First-principles data

With r2SCAN, of the electrons alone, at long wavelengths, we obtain for KNi2Se3 (R-3m) a refractive index of 3.595 and a birefringence of 1.820.